{"formula": "hydroxylated m-ZrO2(001) at a bridging OH coverage of 7.5 nm⁻²", "case": "C atom (in C12H29N3Ta; bonded to N and 3 C) of the adsorbed product of the step O-H* + Ta(NtBu)(NEt2)3 → O-Ta(NtBu)(NEt2)2* + HNEt2, at a coverage of 0.93/nm²", "xc": "PBEsol ΔSCF on r²SCAN+rVV10 geometries", "remark": "not checked against measurements; the product may have lower forms", "core-level C 1s binding-energy shift (relative to C bonded to N and 3 C in gaseous Ta(NtBu)(NEt2)3) [eV]": -0.32}
{"formula": "pristine molybdenum (110) substrate", "case": "C atom (bonded to H and 2 C, and to 3 Mo of the surface) of intact adsorbed MgCp2, at a coverage of 0.89/nm²", "xc": "RPBE ΔSCF on r²SCAN+rVV10 geometries", "remark": "not checked against measurements; partly dissociated, with a bond stretched by over 18%", "core-level C 1s binding-energy shift (relative to C bonded to H, 2 C and Mg in gaseous MgCp2, after adding the adsorbate-free surface's work function) [eV]": -0.49}
{"formula": "β-Si3N4(0001) with 6.0 NH2 and 6.0 NH per nm²", "case": "C atom (in C12H29N3Ta; bonded to 2 H, N and C; one of 4 alike) of the adsorbed product of the step N-H* + Ta(NtBu)(NEt2)3 → N-Ta(NtBu)(NEt2)2* + HNEt2, coverage 0.67 per nm²", "xc": "r²SCAN ΔSCF on r²SCAN+rVV10 geometries", "remark": "not checked against measurements; the product may have lower forms", "core-level C 1s binding-energy shift (relative to C bonded to 2 H, N and C in gaseous Ta(NtBu)(NEt2)3, a mean over 6 such atoms) [eV]": -0.82, "initial-state part of the C 1s shift (relative to C bonded to 2 H, N and C in gaseous Ta(NtBu)(NEt2)3, a mean over 6 such atoms) [eV]": -0.10, "final-state (screening) part of the C 1s shift (relative to C bonded to 2 H, N and C in gaseous Ta(NtBu)(NEt2)3, a mean over 6 such atoms) [eV]": -0.72}
{"formula": "α-cristobalite SiO2(101) with 4.9 Q³ silanols/nm²", "case": "C atom (in a molecule with no bond to the surface; bonded to 3 H and C; one of 3 alike) of intact adsorbed PEt3, at a coverage of 0.61/nm²", "xc": "HSE06 ΔSCF on r²SCAN+rVV10 geometries", "remark": "not checked against measurements", "core-level C 1s binding-energy shift (relative to C bonded to 3 H and C in gaseous PEt3) [eV]": -0.18}
{"formula": "clean monoclinic HfO2(001) slab", "case": "C atom (bonded to 2 H, C and Zn) of intact adsorbed ZnEt2, at a coverage of 0.95/nm²", "xc": "r²SCAN ΔSCF on r²SCAN+rVV10 geometries", "remark": "not checked against measurements; the surface is metastable, as it has a lower form", "C 1s CLS relative to C bonded to 2 H, C and Zn in gas-phase DEZ [eV]": -0.31, "ΔE_IS(C 1s) relative to C bonded to 2 H, C and Zn in ZnEt2 gas [eV]": 0.94, "final-state (screening) part of the C 1s shift (relative to C bonded to 2 H, C and Zn in gaseous ZnEt2) [eV]": -1.25}
{"formula": "bare β-Ga2O3(010)", "case": "C atom (in C2H6Al; bonded to 3 H and Al) of reacted AlMe3 (split into C2H6Al (on Ga and O) and CH3 (on Ga)), coverage 0.73 per nm²", "xc": "HSE06 ΔSCF on r²SCAN+rVV10 geometries", "remark": "not checked against measurements; the surface is metastable, as it has a lower form; other products may be lower", "C 1s XPS chemical shift vs. gas-phase Al(CH3)3 (its C bonded to 3 H and Al) [eV]": 0.03}
{"formula": "bare hexagonal La2O3(0001) surface", "case": "C atom (bonded to O and 2 C) of intact adsorbed hexafluoroacetylacetone (enol), at a coverage of 0.83/nm²", "xc": "HSE06 ΔSCF on r²SCAN+rVV10 geometries", "remark": "not checked against measurements; a little less sure, as it converged slowly", "ΔE_B(C 1s) vs. C bonded to O and 2 C in Hhfac(g) (heavy-neighbor distances 1.31, 1.36 and 1.52 Å) [eV]": -2.68}
{"formula": "hydroxylated wurtzite ZnO(0001) (5.6 bridging OH/nm²)", "case": "C atom (bonded to 3 H and Si; one of 3 alike) of intact adsorbed SiMe3(NMe2), at a coverage of 0.92/nm²", "xc": "r²SCAN ΔSCF on r²SCAN+rVV10 geometries", "remark": "not checked against measurements; the slab has an unscreened polarization field; a bond of the surface opens", "C 1s core-level shift relative to C bonded to 3 H and one Si in gas-phase SiMe3(NMe2) [eV]": -1.27, "initial-state C 1s binding-energy shift vs. C bound to 3 H and Si in gas-phase (dimethylamino)trimethylsilane (DMATMS) [eV]": -0.09, "final-state contribution to the C 1s core-level shift relative to C bonded to 3 H and Si in gas-phase SiMe3(NMe2) [eV]": -1.18}
{"formula": "bare (100)-oriented germanium surface with asymmetric dimers in a primitive (2×2) pattern", "case": "C atom (bonded to H, 2 C and Mg; C-C 1.42 Å, C-Mg 2.33 Å; one of 5 alike) of intact adsorbed MgCp2, at a coverage of 0.78/nm²", "xc": "PBEsol ΔSCF on r²SCAN+rVV10 geometries", "remark": "not checked against measurements; partly dissociated, with a bond stretched by over 18%", "C 1s binding energy shift relative to C bonded to H, 2 C and Mg in gas-phase MgCp2 [eV]": -0.83}
{"formula": "pristine rhodium (111) substrate", "case": "C atom (bonded to H, 2 C and Ru; C-C 1.49 to 1.50 Å, C-Ru 2.16 Å) of intact adsorbed RuCp2, at a coverage of 1.01/nm²", "xc": "PBEsol ΔSCF on r²SCAN+rVV10 geometries", "remark": "not checked against measurements; partly dissociated, with a bond stretched by over 18%; at best metastable, as a reacted form is lower", "vacuum-referenced C 1s binding-energy shift (work function of the adsorbate-free surface added) vs. C bonded to H, 2 C and Ru in gas-phase bis(cyclopentadienyl)ruthenium [eV]": -1.10}
{"formula": "p(2×1)-O/W(110) (0.5 ML, threefold hollow)", "case": "C atom (in C6H14N; bonded to 3 H and C; one of 4 alike) of the adsorbed product of the step SiH3(NiPr2) → SiH3* + NiPr2*, at a coverage of 0.88/nm²", "xc": "r²SCAN ΔSCF on r²SCAN+rVV10 geometries", "remark": "not checked against measurements; the product may have lower forms", "vacuum-referenced C 1s binding-energy shift (work function of the adsorbate-free surface added) vs. gas-phase SiH3(NiPr2) (C bonded to 3 H and C) [eV]": -0.93, "initial-state component of the C 1s binding-energy shift with respect to C bonded to 3 H and another C in the free SiH3(NiPr2) molecule (vacuum-referenced by adding the adsorbate-free surface's work function) [eV]": 0.73, "final-state part of ΔBE(C 1s) vs. C bonded to 3 H and C in SiH3(NiPr2)(g) (work function Φ of the adsorbate-free surface added) [eV]": -1.66}
{"formula": "pristine cobalt (0001) substrate", "case": "C atom (in CH3; bonded to 3 H, and to 3 Co of the surface) of the adsorbed product of the step InMe3 → InMe2* + Me*, at a coverage of 1.19/nm²", "xc": "RPBE ΔSCF on r²SCAN+rVV10 geometries", "remark": "not checked against measurements; the product may have lower forms", "work-function-corrected C 1s BE shift (adsorbate-free surface Φ added) relative to C coordinated to 3 H and one In in trimethylindium (TMI) vapor [eV]": -0.69}
{"formula": "fluorinated (111)-oriented bixbyite Y2O3 surface with 3.1 μ-F per nm²", "case": "C atom (in C2H5S; bonded to 3 H and C) of reacted EtSH (split into C2H5S (on Y) and H (on O)), at a coverage of 0.52/nm²", "xc": "PBEsol ΔSCF on r²SCAN+rVV10 geometries", "remark": "not checked against measurements; other products may be lower", "C 1s core-level shift vs. C bonded to 3 H and C in gaseous EtSH [eV]": -1.35}
{"formula": "bare Si0.5Ge0.5(100), with buckled dimers (p(2×2))", "case": "C atom (in C9H17HfN2; bonded to H, 2 C and Hf; one of 5 alike) of reacted HfCp(NMe2)3 (split into C9H17HfN2 (on Ge) and C2H6N (on Si)), coverage 0.82 per nm²", "xc": "HSE06 ΔSCF on r²SCAN+rVV10 geometries", "remark": "not checked against measurements; one random arrangement of the alloy; other products may be lower", "ΔE_B(C 1s) vs. C bonded to H, 2 C and Hf in HfCp(NMe2)3(g) [eV]": -0.15}
{"formula": "N-incorporated SiO2 on the polar surfaces of 4H-SiC", "case": "C atom (bonded to 1 H at 1.09 Å and 3 Si at 1.98 to 2.02 Å; 4.5 Å from the defect's centre; 0.5 Å into the amorphous SiO2 from the interface at the Si face (0001) of 4H-SiC) at an O vacancy with added 2 H (charge 0; 1.3 Å into the amorphous SiO2 from the interface at the Si face (0001) of 4H-SiC) in a stack", "xc": "PBEsol ΔSCF on HSE06 geometries", "remark": "atoms' shifts narrowly missed their lab check; one small model of the interface", "C 1s core-level shift relative to the same atom in the defect-free structure [eV]": 0.01, "C 1s core-level shift in the initial-state approximation, with respect to the same atom in the absence of the defect [eV]": 0.02, "C 1s ΔBE, final-state part (with defect minus without, same atom) [eV]": -0.01}
{"formula": "C", "sg": "Fd-3m", "case": "Mg on C's site next to N on C's site, charge -1, atom: C with 3 C at 1.48 Å and 1 Mg at 1.83 Å, 1.8 Å from the defect", "xc": "HSE06 ΔSCF on r²SCAN geometries", "remark": "such values missed their lab check; one k-point can split like atoms by about 0.3 eV", "change in carbon 1s binding energy from its perfect-crystal value [eV]": -4.06}
{"formula": "bare (100) face of TiN", "case": "C atom (in C3H7O; bonded to H, O and 2 C) of the adsorbed product of the step Ti(OiPr)4 → Ti(OiPr)3* + OiPr*, at a coverage of 0.86/nm²", "xc": "RPBE ΔSCF on r²SCAN+rVV10 geometries", "remark": "not checked against measurements; not fully relaxed in its magnetic state; the product may have lower forms; the hole is probably overscreened in this small cell", "core-level C 1s binding-energy shift (relative to C bonded to H, O and 2 C in gaseous Ti(OiPr)4, after adding the adsorbate-free surface's work function) [eV]": -1.62}
{"formula": "amorphous InGaZnO4 with 6.9 OH per nm²", "case": "C atom (in C4H12HfN2; bonded to 3 H and N; one of 4 alike) of the adsorbed product of the step O-H* + O-Hf(NMe2)3* → (O)2Hf(NMe2)2* + HNMe2 (earlier: Hf(NMe2)4 binds at O-H and loses NMe2 as HNMe2), coverage 0.86 per nm²", "xc": "r²SCAN ΔSCF on r²SCAN+rVV10 geometries", "remark": "not checked against measurements; one small patch, and a learned potential made the glass; the surface is metastable, as it has a lower form; the product may have lower forms", "core-level C 1s binding-energy shift relative to C bonded to 3 H and N in gaseous Hf(NMe2)4, a mean over 8 such atoms [eV]": -0.86, "initial-state C 1s binding energy shift vs. C bonded to 3 H and N in gas-phase Hf(NMe2)4, mean of 8 such atoms [eV]": 0.03, "final-state relaxation contribution to the C 1s BE shift with respect to C bonded to 3 H and N in the gas-phase tetrakis(dimethylamido)hafnium molecule, averaged over 8 such atoms [eV]": -0.89}
{"formula": "AlN (10-10) face with all top aluminum sites singly occupied by OH and all top nitrogen sites singly occupied by hydrogen", "case": "C atom (in C8H25HfN4; bonded to 3 H and N; one of 8 alike) of reacted Hf(NMe2)4 (split into C6H18HfN3 (on O) and C2H7N (with H from the slab, with no bond to the surface)), at a coverage of 1.08/nm²", "xc": "r²SCAN ΔSCF on r²SCAN+rVV10 geometries", "remark": "not checked against measurements; the surface is metastable, as it has a lower form; other products may be lower", "core-level C 1s binding-energy shift relative to C bonded to 3 H and N in gaseous Hf(NMe2)4, a mean over 8 such atoms [eV]": -1.02, "initial-state C 1s binding energy shift vs. C bonded to 3 H and N in gas-phase Hf(NMe2)4, mean of 8 such atoms [eV]": -0.18, "final-state relaxation contribution to the C 1s BE shift with respect to C bonded to 3 H and N in the gas-phase tetrakis(dimethylamido)hafnium molecule, averaged over 8 such atoms [eV]": -0.84}
{"formula": "bare RuAl(110)", "case": "C atom (bonded to O and Co, and to Ru of the surface; one of 2 alike) of intact adsorbed dicobalt hexacarbonyl tert-butylacetylene, coverage 1.00 per nm²", "xc": "PBEsol ΔSCF on r²SCAN+rVV10 geometries", "remark": "not checked against measurements; partly dissociated, with a bond stretched by over 18%; at best metastable, as a reacted form is lower", "core-level C 1s binding-energy shift (relative to C bonded to O and Co in gaseous CCTBA, a mean over 6 such atoms, after adding the adsorbate-free surface's work function) [eV]": -3.05}
{"formula": "pristine iridium (111) substrate", "case": "C atom (bonded to H, 2 C and Ru; C-C 1.50 Å, C-Ru 2.16 Å) of intact adsorbed RuCp2, at a coverage of 0.98/nm²", "xc": "r²SCAN ΔSCF on r²SCAN+rVV10 geometries", "remark": "not checked against measurements; partly dissociated, with a bond stretched by over 18%; at best metastable, as a reacted form is lower", "vacuum-referenced C 1s binding-energy shift (work function of the adsorbate-free surface added) vs. C bonded to H, 2 C and Ru in gas-phase bis(cyclopentadienyl)ruthenium [eV]": -1.03, "initial-state part of the C 1s shift (relative to C bonded to H, 2 C and Ru in gaseous RuCp2, after adding the adsorbate-free surface's work function) [eV]": 1.54, "final-state (screening) part of the C 1s shift (relative to C bonded to H, 2 C and Ru in gaseous RuCp2, after adding the adsorbate-free surface's work function) [eV]": -2.57}
{"formula": "(001)-oriented anatase TiO2 after surface hydroxylation (4.7 × 10¹⁴ terminal OH groups/cm²)", "case": "C atom (bonded to 3 H and O; one of 3 alike) of intact adsorbed Si(nPr)(OMe)3, at a coverage of 0.78/nm²", "xc": "PBEsol ΔSCF on r²SCAN+rVV10 geometries", "remark": "not checked against measurements; the real surface's full reconstruction is left out", "core-level C 1s binding-energy shift (relative to C bonded to 3 H and O in gaseous Si(nPr)(OMe)3, a mean over 3 such atoms) [eV]": -0.26}
{"formula": "sapphire (Al2O3)", "case": "C-for-Al substitution paired with a Ge-for-Al substitution (CAl–GeAl), charge 0, atom: C with 3 O at 1.50 to 1.51 Å and 1 Al at 2.10 Å, part of the defect", "xc": "PBEsol ΔSCF on r²SCAN geometries", "remark": "such values missed their lab check; less sure, as charge may have moved towards the hole", "C 1s core-level binding energy shift relative to substitutional C on the Al site in charge state +1 [eV]": -3.90}